monoclinic ZrO$_{2}$ (P2$_{1}$/c), strontium-nitrogen pair (Sr$_{Zr}$–N$_{O}$), charge +3, on the O site with 3 Zr at 2.05 to 2.16 Å, atom: O with 1 N at 1.27 Å, 2 Zr at 2.27 to 2.60 Å and 1 Sr at 2.41 Å, 1.3 Å from the defect; HSE06 ΔSCF on r2SCAN geometries (remark: such values missed their lab check); O 1s binding energy shift with respect to the corresponding site in the pristine bulk 4.98 eV; O 1s BE shift referenced to the mean over O sites in the pristine host 4.73 eV
the gas-phase protolysis WCl5 + HBr → WBrCl4 + HCl; ωB97M-V//ωB97X-D3(BJ); Eckart tunneling correction factor for the highest transition state at 100 °C 1.3; Eckart tunneling correction factor for the highest transition state at 200 °C 1.2; Eckart tunneling correction factor for the highest transition state at 300 °C 1.1; Eckart tunneling correction factor for the highest transition state at 400 °C 1.1
ferroelectric orthorhombic HfO$_{2}$, lanthanum substitutional on hafnium (La$_{Hf}$), spin-1 center in the +1 charge state, symmetry close to C1; HSE06 hybrid DFT (remark: a lower, rearranged state exists; the defect's images may have set the spin's place; the electron may be partly the host's own); total hafnium spin population -0.06 electrons; total lanthanum spin population 0.04 electrons; total oxygen spin population 2.02 electrons
a 6-layer stack of WSe2 in AbA BcB CaC BcB CaC BcB stacking, sites lettered from the bottom, anions in capitals; rev-vdW-DF2 (remark: not checked against measurements); ⟨φ⟩_2 − ⟨φ⟩_1 (layer averages of the electrostatic potential at the atoms, numbered from the lowest layer) -42.8 mV; ⟨φ⟩_3 − ⟨φ⟩_2 (layer averages of the electrostatic potential at the atoms, numbered from the lowest layer) -51.6 mV; ⟨φ⟩_4 − ⟨φ⟩_3 (layer averages of the electrostatic potential at the atoms, numbered from the lowest layer) 50.3 mV; ⟨φ⟩_5 − ⟨φ⟩_4 (layer averages of the electrostatic potential at the atoms, numbered from the lowest layer) -50.5 mV; ⟨φ⟩_6 − ⟨φ⟩_5 (layer averages of the electrostatic potential at the atoms, numbered from the lowest layer) 41.0 mV
H in place of one Cu atom in the top plane of the Cu(100) surface, H sits at the side of the vacancy, whose formation is included; rev-vdW-DF2 (remark: this method missed its lab check on pure metals); substitutional energy of H in place of Cu (H from ½ H$_{2}$ gas, Cu to bulk Cu) 0.32 eV; energy change on moving the impurity to this site from an equivalent site 5.4 Å below the surface -0.96 eV
α-cristobalite SiO$_{2}$ (101) with silanol number α$_{OH}$ = 4.9 nm⁻² (single silanols), O atom (in C3NiO3; bonded to C; one of 3 alike) of the adsorbed product of the step Ni(CO)4 → Ni(CO)3* + CO, θ = 0.61 nm⁻²; PBEsol ΔSCF on r2SCAN+rVV10 geometries (remark: its lab check passed, but had no case like this; the product may have lower forms); O 1s binding energy (referenced to the vacuum level of the adsorbate-free surface, calibrated to one measured line) 539.22 eV; ΔE$_{B}$(O 1s) relative to the substrate line 1.28 eV
elementary step HI_ad → H_ad + I_ad on the Rh(111) surface in the presence of 3.0 coadsorbed CH$_{2}$CHCH$_{2}$ per nm², surface cell area 1.01 nm²; harmonic transition-state theory on r2SCAN+rVV10//rev-vdW-DF2 (remark: the same calculation in rev-vdW-DF2 missed its lab check on clean surfaces' barriers; the saddle is mainly another motion than the bond's breaking; the slab's lower magnetic state isn't used); log₁₀(k_−1/s⁻¹), reverse step, per site with θ = 1 for each reacting adsorbate, T = 300 °C -7.7
short-circuited metal-insulator-metal stack of Rh(110), tetragonal P42/nmc Hf$_{0.5}$Zr$_{0.5}$O$_{2}$(100) and Rh(110), 8 cation planes thick, ordered alloy, clamped to the polar phase's lattice, pseudocubic indices, fourfold axis in the plane along the polar phase's long axis, fcc Rh strained to fit the film, abrupt single-domain model, at the narrower of its two interfaces; r2SCAN+rVV10 (remark: not checked against measurements; the film didn't stay uniform, so its phase and any polarization are only the starting ones; the film reconstructed here); areal density of contacts between hafnium in the film and rhodium in the electrode 8.8 per nm²; shortest distance from a film hafnium atom to an electrode rhodium atom 3.00 Å; interatomic distance averaged over Hf(film)···Rh(electrode) contacts 3.35 Å